Computed values

Compound  Case  Method  Remark  Result
amorphous Si3N4 with 4.3 NH2 and 4.3 NH per nm²  reaction N-H* + Ru(tmm)(CO)3 → N-Ru(CO)3(tmm·H)* (Ru(tmm)(CO)3 = tricarbonyl(trimethylenemethane)ruthenium) at a full inhibitor layer of acetylacetone (enol) (bound by Hacac + NH2* → C5H7O2* + NH3; 3.4 per nm²), less one molecule per cell,, 1.16 nm² cell, gas at 10 Pa  transition-state theory on rev-vdW-DF2//r2SCAN+rVV10  not checked against measurements; its edge-sharing tetrahedra may be unusually reactive; one patch of a glass that a learned potential made; other bonds change too; the product can fall back, so it assumes a further step that takes 1 s; the slab has a lower form; with estimated vibrations  log10(r_net / s⁻¹) per site at 150 °C, competing reactions neglected -27.5; log10(r_net / s⁻¹) per site at 250 °C, competing reactions neglected -23.2; log10(r_net / s⁻¹) per site at 350 °C, competing reactions neglected -21.6
bare (0001) face of ruthenium  reaction Ru(dmbd)(CO)3 → Ru(dmbd)(CO)2* + CO* (Ru(dmbd)(CO)3 = tricarbonyl(2,3-dimethylbutadiene)ruthenium) at a full inhibitor layer of pyridine (bound by pyridine → pyridine*; 2.5 per nm²), less one molecule per cell,, 10 Pa gas pressure, 1.57 nm² cell  transition-state theory on r2SCAN+rVV10  not checked against measurements; an unconfirmed saddle; with estimated vibrations  log10(r_net / s⁻¹) per site at 150 °C, competing reactions neglected 4.2; log10(r_net / s⁻¹) per site at 250 °C, competing reactions neglected 4.1; log10(r_net / s⁻¹) per site at 350 °C, competing reactions neglected 3.8
a-Al₂O₃ (7.2 OH/nm²)  reaction triazole* → triazole at a full inhibitor layer of 1,2,4-triazole (bound by triazole + OH* → C2H2N3* + H2O; 2.7 per nm²), surface cell area 1.11 nm²  transition-state theory on HSE06-D3(BJ)//r2SCAN+rVV10  r2SCAN+rVV10 missed its lab check on layers' densities and losses; one patch of a glass that a learned potential made; the saddle may be that of another motion; the slab has a lower form  log10(r_net / s⁻¹) per site at 150 °C, competing reactions neglected -2.1; log10(r_net / s⁻¹) per site at 250 °C, competing reactions neglected 1.7; log10(r_net / s⁻¹) per site at 350 °C, competing reactions neglected 4.3; log10(r_net / s⁻¹) per site at 450 °C, competing reactions neglected 6.2
a-SiO₂ (4.1 OH/nm²)  reaction O-H* + HfCp(NMe2)3 → O-Hf(C5H5)(NMe2)2* + HNMe2 (HfCp(NMe2)3 = (cyclopentadienyl)tris(dimethylamido)hafnium) at a full inhibitor layer of 2,2,6,6-tetramethyl-3,5-heptanedione (enol) (bound by Hthd + OH* → C11H19O2* + H2O; 1.4 per nm²), less one molecule per cell,, 10 Pa gas pressure, 1.45 nm² cell  transition-state theory on r2SCAN+rVV10  not checked against measurements; from a constrained structure, not a true saddle; one patch of a glass that a learned potential made; the slab has a lower form; with estimated vibrations  log10(r_net / s⁻¹) per site at 150 °C, competing reactions neglected 4.1; log10(r_net / s⁻¹) per site at 250 °C, competing reactions neglected 3.5; log10(r_net / s⁻¹) per site at 350 °C, competing reactions neglected 2.3
bare (110) face of tungsten  reaction [C2H3O2]* + HfCp(NMe2)3 → NMe2* + [C2H3O2]Hf(C5H5)(NMe2)2* (HfCp(NMe2)3 = (cyclopentadienyl)tris(dimethylamido)hafnium) at a full inhibitor layer of acetic acid (bound by AcOH → C2H3O2* + ½ H2; 7.4 per nm²), less one molecule per cell,, 10 Pa gas pressure, 1.48 nm² cell  transition-state theory on rev-vdW-DF2//r2SCAN+rVV10  not checked against measurements; from a constrained structure, not a true saddle; the final products' energy is unknown; with estimated vibrations  log10(r_net / s⁻¹) per site at 150 °C, competing reactions neglected -81.1; log10(r_net / s⁻¹) per site at 250 °C, competing reactions neglected -67.0; log10(r_net / s⁻¹) per site at 350 °C, competing reactions neglected -57.3
a-HfO₂ (6.7 OH/nm²)  reaction Ru(tmm)(CO)3 → Ru(tmm)(CO)2* + CO (Ru(tmm)(CO)3 = tricarbonyl(trimethylenemethane)ruthenium) at a full inhibitor layer of (dimethylamino)trimethylsilane (bound by SiMe3(NMe2) + H* → SiC3H9* + C2H7N; 2.5 per nm²), less one molecule per cell,, 10 Pa gas pressure, 1.19 nm² cell  transition-state theory on ωB97M-V//r2SCAN+rVV10  not checked against measurements; an unconfirmed saddle; one patch of a glass that a learned potential made; the top may be a constrained point on the way into the layer; with estimated vibrations  log10(r_net / s⁻¹) per site at 150 °C, competing reactions neglected -12.1; log10(r_net / s⁻¹) per site at 250 °C, competing reactions neglected -10.1; log10(r_net / s⁻¹) per site at 350 °C, competing reactions neglected -8.7
bare (111) face of copper  reaction Hf(NMe2)4 → Hf(NMe2)3* + NMe2* (Hf(NMe2)4 = tetrakis(dimethylamido)hafnium) at a full inhibitor layer of 3-hexyne (bound by hexyne → C6H9* + ½ H2; 2.7 per nm²), 10 Pa gas pressure, 1.48 nm² cell  transition-state theory on optB88-vdW//r2SCAN+rVV10  not checked against measurements; an unconfirmed saddle; the product can fall back, so it assumes a further step that takes 1 s; with estimated vibrations  log10(r_net / s⁻¹) per site at 150 °C, competing reactions neglected -30.2; log10(r_net / s⁻¹) per site at 250 °C, competing reactions neglected -28.0; log10(r_net / s⁻¹) per site at 350 °C, competing reactions neglected -26.4
pristine TiN(100)  reaction [C4H7O]* + Ru(EtCp)2 → EtCp* + [C4H7O]Ru(EtCp)* (Ru(EtCp)2 = bis(ethylcyclopentadienyl)ruthenium) at a full inhibitor layer of butanal (bound by butanal → C4H7O* + ½ H2; 5.6 per nm²), less one molecule per cell,, 10 Pa gas pressure, 1.78 nm² cell  transition-state theory on rev-vdW-DF2//r2SCAN+rVV10  not checked against measurements; from a constrained structure, not a true saddle; the final products' energy is unknown; with estimated vibrations  log10(r_net / s⁻¹) per site at 150 °C, competing reactions neglected -48.5; log10(r_net / s⁻¹) per site at 250 °C, competing reactions neglected -39.4; log10(r_net / s⁻¹) per site at 350 °C, competing reactions neglected -33.2
bare Mo(110)  reaction [C4H9S]* + Mo(CO)6 → [C4H9S]Mo(CO)5* + CO at a full inhibitor layer of butanethiol (bound by BuSH → C4H9S* + ½ H2; 5.9 per nm²), 1.54 nm² cell, gas at 10 Pa  transition-state theory on optB88-vdW//r2SCAN+rVV10  not checked against measurements; a structure isn't fully relaxed; from a constrained structure, not a true saddle; the final products' energy is unknown; with estimated vibrations  log10(r_net / s⁻¹) per site at 150 °C, competing reactions neglected -62.5; log10(r_net / s⁻¹) per site at 250 °C, competing reactions neglected -51.0; log10(r_net / s⁻¹) per site at 350 °C, competing reactions neglected -43.1